r2SCAN meta-GGA predicts that Mg substituting for In in ThNiIn [P31m] (1 in 9) has a substitution energy of 0.82 eV.

GGA-PBE gives the (0001) facet of corundum-type Ti2O3 [R-3c] (4.7-Å-thick slab) a surface energy γ of 1.04 J/m^2.

r2SCAN meta-GGA predicts that the (11-20) facet of scandium zinc aluminum oxide ScZnAlO4 [R3m] (8.0-Å-thick slab) has a surface energy γ of 1.34 J/m^2.

GGA-PBE gives intermetallic VMoNi4 [C2/m] a softest optical mode frequency at q = 0 (negative if unstable) of 129.6 1/cm.

r2SCAN meta-GGA predicts that the (10-10) facet of intermetallic CrFe2 [P-3m1] (13.7-Å-thick slab) (remark: doubtful) has a theoretical bandgap energy of 0.00 eV.

GGA-PBE gives a (11-20) thin film of tantalum nitride TaN (thickness ~9 Å, W replacing the outermost Ta atoms) an electronic density of states near the Fermi level (within about 0.2 eV) of 0.477 states/eV per atom.

PET-MAD-S 1.6 (machine-learned potential) gives GeBiTe2 [P2/m] a formation enthalpy of -0.02 eV/atom.

MACE-MPA-0+D3(BJ) (machine-learned potential) predicts that a neutral O-site vacancy (site 1 of 4) in barium strontium titanium oxide BaSrTi2O6 [Pm] (30 atoms per supercell, pure elements as reference) has a formation enthalpy of 5.26 eV.

GGA-PBEsol gives Al substituting for Sc in Sc2InN3 [Immm] (1 in 10) a substitution energy of 2.15 eV.

r2SCAN meta-GGA predicts that a neutral S vacancy (site 2 of 2) in LiHS [Pmc21] (24-atom cell, from the pure elements) has a formation enthalpy of 2.51 eV.

GGA-PBEsol gives the (010) facet of Al3PAsSb [Cm] (6.1-Å-thick slab) a valence band maximum below the vacuum level of 5.31 eV.

GGA-PBEsol gives the (110) facet of intermetallic MnFe2Co [P4mm] (3.9-Å-thick slab) a surface energy γ of 2.94 J/m^2.